Computed values

Calculations on ScPdSi in P31m, no. 157 with PBEsol yield a density of states within about 0.4 eV of the Fermi level of 0.533 states/eV per atom.
Calculations on TaRh3 in P6_3/mmc, no. 194 with r²SCAN yield a density of states within about 0.4 eV of the Fermi level of 0.552 states/eV per atom.
Calculations on Ni substituting for Ir in Mg4IrPtSn2 in P-6m2 (1 in 4) with r²SCAN yield a density of states within about 0.4 eV of the Fermi level of 0.207 states/eV per atom.
With OFR2, we obtain for ordered ScAs0.25Sb0.75 in Cmmm, no. 65 a density of states within about 0.4 eV of the Fermi level of 0.180 states/eV per atom.
With HSE06, we obtain for Ta substituting for Ru (TaRu) in Ru2Al3 in I4/mmm, no. 139 (1 of 10 replaced) a density of states within about 0.4 eV of the Fermi level of 0.186 states/eV per atom.
With vdW-DF-cx, we obtain for a neutral Te vacancy (VTe) (site 1 of 4) in ordered TiW0.5Mo0.5Te4 in P-6m2, no. 187 (supercell of 48 atoms) a density of states within about 0.4 eV of the Fermi level of 0.378 states/eV per atom.
Calculations on Au substituting for Ag (AuAg) (site 3 of 3) in Ag5Cu2 in I4/mmm, no. 139 (1 of 25 replaced) with PBEsol yield a density of states within about 0.4 eV of the Fermi level of 0.277 states/eV per atom.
Calculations on substitutional Mo (MoW) (12-fold site) in A15 tungsten (1 of 32 replaced) with mBEEF yield a density of states within about 0.4 eV of the Fermi level of 0.424 states/eV per atom.
Calculations on RhIr2Te6 in C2/m, no. 12 with r²SCAN yield a density of states within about 0.4 eV of the Fermi level of 0.266 states/eV per atom.
With OFR2, we obtain for ordered BiSbSe0.5Te2.5 in Imm2, no. 44 a density of states within about 0.4 eV of the Fermi level of 0.576 states/eV per atom.
With r²SCAN, we obtain for Sb substituting for Sn (SbSn) (site 2 of 2) in TaPd12Sn3 in P4/mmm, no. 123 (1 of 6 replaced) a density of states within about 0.4 eV of the Fermi level of 0.331 states/eV per atom.
Calculations on A15 Nb3Ir with TM yield a density of states within about 0.4 eV of the Fermi level of 0.745 states/eV per atom.
Calculations on ZrPdIn5 in P4/mmm, no. 123 with PBEsol yield a density of states within about 0.4 eV of the Fermi level of 0.479 states/eV per atom.
With r²SCAN+SOC, we obtain for a neutral Al vacancy (next to 6 Al, 3 Ta and 3 W) in Ta2WAlC2 in P3m1 (48-atom cell) a density of states within about 0.4 eV of the Fermi level of 0.318 states/eV per atom.
With r²SCAN, we obtain for a neutral Pt antisite on the Ni site (PtNi) (site 2 of 2) in PtNi6Ge in P-6m2, no. 187 (supercell of 24 atoms) a density of states within about 0.4 eV of the Fermi level of 1.064 states/eV per atom, a spin polarisation near the Fermi level of -49.49 % and a largest spin moment on one atom of 0.515 μB.
With r²SCAN+SOC, we obtain for Zr substituting for W (ZrW) (site 1 of 2) in TaW2MoP4 in P3m1, no. 156 (1 of 8 replaced) a density of states within about 0.4 eV of the Fermi level of 0.377 states/eV per atom.